DFT (PBEsol) run on NaBe4As3 (R-3m), neutral As monovacancy (8-fold site), 32-atom supercell, referenced to the pure elements finished: formation energy = 2.14 eV
DFT (r2SCAN) run on Cu2ZnSiSSe3 (P1), neutral Cu vacancy, 40-atom cell, from the pure elements finished: formation energy = 0.35 eV
MACE-MPA-0+D3(BJ) (machine-learned potential) run on In2GaSe2S (P3m1), neutral Ga monovacancy (site 1 of 2), 36-atom supercell, referenced to the pure elements finished: formation energy = 1.79 eV
rVV10 run on SnGe7Se8 (Pm), neutral Se vacancy (site 8 of 8), 32-atom cell, from the pure elements finished: formation energy = 2.21 eV
hybrid DFT (HSE06) run on TiPt4Ni3Si8 (Pm), neutral Ni-on-Pt antisite (site 2 of 4), 32-atom supercell, referenced to the pure elements (remark: doubtful: it includes the strain energy of another functional's geometry) finished: formation energy = 0.77 eV
hybrid DFT (HSE06) run on Zn3GeSb4 (I-42m), neutral interstitial Zn, 32-atom supercell, referenced to the pure elements (remark: doubtful: it includes the strain energy of another functional's geometry) finished: formation energy = -0.52 eV
BEEF-vdW run on BaPt2As2 (I4/mmm), neutral H at an interstitial site, 25-atom supercell, referenced to the pure elements (remark: doubtful: it includes the strain energy of another functional's geometry) finished: formation energy = 0.12 eV
hybrid DFT (HSE06) run on Ca2Au3Ga4Al (P-4m2), neutral Ga monovacancy (site 1 of 3), 30-atom supercell, referenced to the pure elements (remark: doubtful: it includes the strain energy of another functional's geometry) finished: formation energy = 1.10 eV
mBEEF run on Ga2AlN3 (Cc), neutral N monovacancy (site 1 of 3), 36-atom supercell, referenced to the pure elements (remark: doubtful: it includes the strain energy of another functional's geometry) finished: formation energy = 5.29 eV
PET-OMat-S (machine-learned potential) run on Ga4N2PSb (Pmm2), neutral Ga-on-P antisite, 32-atom supercell, referenced to the pure elements finished: formation energy = 1.66 eV
hybrid DFT (HSE06) run on AgCu5 (P4/mmm), neutral Cu-on-Ag antisite, 54-atom cell, Ag-rich (remark: doubtful: it includes the strain energy of another functional's geometry) finished: formation energy = -0.41 eV
rev-vdW-DF2 run on TiTa2NbMo4 (R-3m), neutral Nb monovacancy, 32-atom supercell, referenced to the pure elements (remark: doubtful: it includes the strain energy of another functional's geometry) finished: formation energy = 4.32 eV